Crystal  Symmetry  System  Theory  Remark  Result
trigonal ordered Hf0.5Zr0.5Se1.5Te0.5  P3m1, trigonal  under uniaxial strain of -1.5% in the [1-100] direction  rVV10  -  DOS near EF (about ±0.2 eV) 0.209 states/eV per atom; total energy per atom referenced to zero strain 1.584 meV per atom; stress along the uniaxial loading direction (positive for tension) -1.197 GPa
tetragonal As1 Ge1 Nb1  I4mm, tetragonal  -  optB88-vdW  -  DOS near EF (about ±0.2 eV) 0.482 states/eV per atom; mean Fermi speed 5.940 10⁵ m/s
orthorhombic C1 Ge1 Si2  Pmm2, orthorhombic  under uniaxial strain of -1.5% in the [010] direction  optB86b-vdW  -  DOS near EF (about ±0.2 eV) 0.088 states/eV per atom; stress along the uniaxial loading direction (positive for tension) -2.598 GPa
MgFeF6  R-3  -  PBEsol+U  doubtful: the average over energy may be far from the value at the Fermi level itself, and can even change the other way  DOS near EF (about ±0.2 eV) 0.626 states/eV per atom